First-principles data

When YAgP2Se6 (P-31c) is calculated with r2SCAN+rVV10, the average vibrational frequency of the silver atoms is 37 cm-1, the average vibrational frequency of the yttrium atoms is 141 cm-1, the average vibrational frequency of the phosphorus atoms is 375 cm-1 and the average vibrational frequency of the selenium atoms is 136 cm-1. We ran r2SCAN on the gadolinium yttrium oxide GdY15O24 (C2, monoclinic) and found that its average vibrational frequency of the gadolinium atoms is 147 cm-1, its average vibrational frequency of the yttrium atoms is 199 cm-1 and its average vibrational frequency of the oxygen atoms is 400 cm-1. When the silver indium telluride AgInTe2 (P-4m2, tetragonal) is calculated with r2SCAN+rVV10, the first moment of the normalized phonon density of states is 102 cm-1, the Debye characteristic temperature from the first moment of the phonon spectrum is 195 K, the largest gap in the phonon spectrum is 0 cm-1, the zero-point vibrational energy is 18.9 meV/atom and the constant-volume specific heat capacity at 298 K is 0.204 kJ/(kg K). As measured, AgInTe2 (chalcopyrite, I-42d) has a Debye temperature of 156 K (calorimetric, 0 K value, low-temperature specific heat). We ran r2SCAN+U on trigonal FeO4P and found that its average vibrational frequency of the iron atoms is 273 cm-1, its average vibrational frequency of the phosphorus atoms is 631 cm-1 and its average vibrational frequency of the oxygen atoms is 503 cm-1. We ran r2SCAN on In2SnTeO8 (Cmmm) and found that its average vibrational frequency of the indium atoms is 179 cm-1, its average vibrational frequency of the tin atoms is 201 cm-1, its average vibrational frequency of the tellurium atoms is 257 cm-1 and its average vibrational frequency of the oxygen atoms is 458 cm-1. When Cl2In2O5Ra3 (I4/mmm, tetragonal) is calculated with r2SCAN, the average vibrational frequency of the radium atoms is 77 cm-1, the average vibrational frequency of the indium atoms is 173 cm-1, the average vibrational frequency of the oxygen atoms is 327 cm-1 and the average vibrational frequency of the chlorine atoms is 148 cm-1. When Na10SrSn12 (I-43m) is calculated with r2SCAN, the average vibrational frequency of the sodium atoms is 117 cm-1, the average vibrational frequency of the strontium atoms is 127 cm-1 and the average vibrational frequency of the tin atoms is 94 cm-1. We ran r2SCAN+rVV10 on P2SeSr4 (Fd-3m, cubic) and found that its average vibrational frequency of the strontium atoms is 113 cm-1, its average vibrational frequency of the phosphorus atoms is 215 cm-1 and its average vibrational frequency of the selenium atoms is 104 cm-1. We ran r2SCAN on γ-TiAl (P4/mmm) and found that its average vibrational frequency of the titanium atoms is 217 cm-1 and its average vibrational frequency of the aluminum atoms is 274 cm-1. We ran r2SCAN+rVV10 on C8H10MnN12 (P-1, triclinic) and found that its average vibrational frequency of the manganese atoms is 175 cm-1, its average vibrational frequency of the carbon atoms is 876 cm-1, its average vibrational frequency of the nitrogen atoms is 654 cm-1 and its average vibrational frequency of the hydrogen atoms is 1689 cm-1. When the copper mercury gallium telluride CuHg2GaTe4 (I-42m, tetragonal) is calculated with r2SCAN+rVV10, the average vibrational frequency of the copper atoms is 121 cm-1, the average vibrational frequency of the mercury atoms is 62 cm-1, the average vibrational frequency of the gallium atoms is 155 cm-1 and the average vibrational frequency of the tellurium atoms is 114 cm-1. We ran r2SCAN+rVV10 on ordered Sn0.5Ge0.5Se (Pmc21, orthorhombic) and found that its average vibrational frequency of the tin atoms is 90 cm-1, its average vibrational frequency of the germanium atoms is 129 cm-1 and its average vibrational frequency of the selenium atoms is 129 cm-1. We ran r2SCAN+U on quadruple perovskite YCu3Fe4O12 (Im-3) and found that its average vibrational frequency of the yttrium atoms is 126 cm-1, its average vibrational frequency of the copper atoms is 270 cm-1, its average vibrational frequency of the iron atoms is 253 cm-1 and its average vibrational frequency of the oxygen atoms is 442 cm-1. We ran r2SCAN on La3InS6 (P21212) and found that its average vibrational frequency of the lanthanum atoms is 111 cm-1, its average vibrational frequency of the indium atoms is 116 cm-1 and its average vibrational frequency of the sulfur atoms is 216 cm-1. We ran r2SCAN on the barium platinum silicide BaPtSi (P213, cubic) and found that its average vibrational frequency of the barium atoms is 88 cm-1, its average vibrational frequency of the platinum atoms is 101 cm-1 and its average vibrational frequency of the silicon atoms is 293 cm-1. We ran r2SCAN+rVV10 on OP2Sr4 (Cmce, orthorhombic) and found that its average vibrational frequency of the strontium atoms is 114 cm-1, its average vibrational frequency of the phosphorus atoms is 188 cm-1 and its average vibrational frequency of the oxygen atoms is 324 cm-1. We ran r2SCAN+rVV10 on Sr4Te3Se (P2/c) and found that its average vibrational frequency of the strontium atoms is 108 cm-1, its average vibrational frequency of the tellurium atoms is 93 cm-1 and its average vibrational frequency of the selenium atoms is 110 cm-1. We ran r2SCAN+rVV10 on the thallium tin bromide TlSn2Br5 (I4/mcm, tetragonal) and found that its average vibrational frequency of the thallium atoms is 35 cm-1, its average vibrational frequency of the tin atoms is 75 cm-1 and its average vibrational frequency of the bromine atoms is 89 cm-1. When the barium iron rhodium oxide BaFeRhO6 (P312, trigonal) is calculated with r2SCAN+U, the average vibrational frequency of the barium atoms is 89 cm-1, the average vibrational frequency of the iron atoms is 319 cm-1, the average vibrational frequency of the rhodium atoms is 258 cm-1 and the average vibrational frequency of the oxygen atoms is 419 cm-1. When the scandium tungsten oxide Sc2WO6 (P42/mnm, tetragonal) is calculated with r2SCAN, the average vibrational frequency of the scandium atoms is 268 cm-1, the average vibrational frequency of the tungsten atoms is 183 cm-1 and the average vibrational frequency of the oxygen atoms is 446 cm-1. When KO8PrSe2 (P21/c, monoclinic) is calculated with r2SCAN, the average vibrational frequency of the potassium atoms is 119 cm-1, the average vibrational frequency of the praseodymium atoms is 136 cm-1, the average vibrational frequency of the selenium atoms is 338 cm-1 and the average vibrational frequency of the oxygen atoms is 442 cm-1. When AlO24P6Ta3 (R3, rhombohedral) is calculated with r2SCAN, the average vibrational frequency of the aluminum atoms is 401 cm-1, the average vibrational frequency of the tantalum atoms is 192 cm-1, the average vibrational frequency of the phosphorus atoms is 662 cm-1 and the average vibrational frequency of the oxygen atoms is 524 cm-1. We ran r2SCAN on AsCd2P3Si2 (C2, monoclinic) and found that its average vibrational frequency of the cadmium atoms is 100 cm-1, its average vibrational frequency of the silicon atoms is 345 cm-1, its average vibrational frequency of the arsenic atoms is 181 cm-1 and its average vibrational frequency of the phosphorus atoms is 300 cm-1. We ran r2SCAN on Heusler Ru2MnSi (Fm-3m) and found that its average vibrational frequency of the ruthenium atoms is 185 cm-1, its average vibrational frequency of the manganese atoms is 258 cm-1 and its average vibrational frequency of the silicon atoms is 295 cm-1.